We ran DFT-HSE06 on the (010) surface of CsLiCdO2 (P-1) (16.9 Å film) and found that its calculated lowest direct bandgap is 2.620 eV.